First-principles data

Within r2SCAN, GdRu2SiC (space group Cmcm) is found to have a net spin moment of 0.0 Bohr magnetons per atom.
orthorhombic lutetium aluminum sulfide LuAlS3 (space group Pnma) was studied in r2SCAN, where its net spin moment equals 0.0 Bohr magnetons per atom.
trigonal strontium iridium boride Sr2IrB (space group P-3m1) was studied in r2SCAN, where its net spin moment equals 0.0 Bohr magnetons per atom.
tetragonal intermetallic Cu2Ga (space group I4/mmm) was studied in r2SCAN, where its net spin moment equals 0.0 Bohr magnetons per atom.
Within r²SCAN+rVV10, cubic intermetallic ScMoRu2 (space group Fm-3m) is found to have a net spin moment of 0.0 Bohr magnetons per atom.
Within r2SCAN, cubic platinum cadmium silicide PtCdSi (space group F-43m) is found to have a net spin moment of 0.0 Bohr magnetons per atom.
Within r2SCAN, hexagonal intermetallic CsPd3Pb5 (space group P6/mmm) is found to have a net spin moment of 0.0 Bohr magnetons per atom.
cubic intermetallic W7Tc8 (space group Fm-3m) was studied in r²SCAN+rVV10, where its net spin moment equals 0.0 Bohr magnetons per atom.
orthorhombic Cu3I2Cl (space group Pnnm) was studied in r²SCAN+rVV10, where its net spin moment equals 0.0 Bohr magnetons per atom.
Within r²SCAN+rVV10, monoclinic strontium gallium aluminum arsenide Sr3GaAlAs4 (space group C2) is found to have a net spin moment of 0.0 Bohr magnetons per atom.
Within r2SCAN, orthorhombic magnesium copper antimonide Mg3Cu2Sb3 (space group Imm2) is found to have a net spin moment of 0.0 Bohr magnetons per atom.
Within PBE, tetragonal ZrGeSb (space group P4/nmm) is found to have a net spin moment of 0.0 Bohr magnetons per atom.
BaLaCuO4 (space group P4/nmm) was studied in r2SCAN, where its net spin moment equals 0.0 Bohr magnetons per atom.
orthorhombic lithium barium lanthanum germanide Li2BaLaGe3 (space group Cmcm) was studied in PBE, where its net spin moment equals 0.0 Bohr magnetons per atom.
TlCl3 (space group P-62c) was studied in r²SCAN+rVV10, where its net spin moment equals 0.0 Bohr magnetons per atom.
Within HSE06+D3, trigonal copper gallium iodide CuGaI2 (space group P-3m1) is found to have a net spin moment of 0.0 Bohr magnetons per atom.